Computed values

AgCuZnSiTe4 (I-4) was studied in an optimally tuned hybrid (PBE-based, with a spin-orbit correction), where its calculated difference between the minimum direct gap and the fundamental gap with the optimally tuned hybrid functional equals 0.00 eV.
Within an optimally tuned hybrid (PBE-based, with a spin-orbit correction), Ag2 B1 Ga1 Se4 (I4̄, No. 82) is found to have a calculated difference between the minimum direct gap and the fundamental gap with the optimally tuned hybrid functional of 0.01 eV.
As1 Ga3 Se1 Te2 (Cm, No. 8) was studied in an optimally tuned hybrid (PBE-based, with a spin-orbit correction), where its calculated difference between the minimum direct gap and the fundamental gap with the optimally tuned hybrid functional equals 0.00 eV.
Within an optimally tuned hybrid (PBE-based, with a spin-orbit correction), TiSn2O6 (P42/mnm) is found to have a calculated difference between the minimum direct gap and the fundamental gap with the optimally tuned hybrid functional of 0.00 eV.
Within an optimally tuned hybrid (PBE-based, with a spin-orbit correction), ordered BeGeAs₀.₅P₁.₅ (C2, No. 5) is found to have a calculated difference between the minimum direct gap and the fundamental gap with the optimally tuned hybrid functional of 0.35 eV.
Ag2 Mg1 S4 Si1 (Pc, No. 7) was studied in an optimally tuned hybrid (PBE-based, with a spin-orbit correction), where its calculated difference between the minimum direct gap and the fundamental gap with the optimally tuned hybrid functional equals 0.11 eV.
Mg2 N2 Sr1 (P3̄m1, No. 164) was studied in an optimally tuned hybrid (PBE-based, with a spin-orbit correction), where its calculated difference between the minimum direct gap and the fundamental gap with the optimally tuned hybrid functional equals 0.00 eV.
Bi2 O6 Sr1 (P3̄1m, No. 162) was studied in an optimally tuned hybrid (PBE-based, with a spin-orbit correction), where its calculated difference between the minimum direct gap and the fundamental gap with the optimally tuned hybrid functional equals 0.15 eV.
Within an optimally tuned hybrid (PBE-based, with a spin-orbit correction), silver titanate (Ag₂TiO₃) (C2/c, No. 15) is found to have a calculated difference between the minimum direct gap and the fundamental gap with the optimally tuned hybrid functional of 0.05 eV.
Ag1 Cd1 Cu1 S4 Si1 (I4̄, No. 82) was studied in an optimally tuned hybrid (PBE-based, with a spin-orbit correction), where its calculated difference between the minimum direct gap and the fundamental gap with the optimally tuned hybrid functional equals 0.00 eV.
Ruddlesden-Popper Sr₂ZrO₄ (I4/mmm, No. 139) was studied in an optimally tuned hybrid (PBE-based, with a spin-orbit correction), where its calculated difference between the minimum direct gap and the fundamental gap with the optimally tuned hybrid functional equals 0.20 eV.
Within an optimally tuned hybrid (PBE-based, with a spin-orbit correction), Sr2YTaO6 (P21/c) is found to have a calculated difference between the minimum direct gap and the fundamental gap with the optimally tuned hybrid functional of 0.04 eV.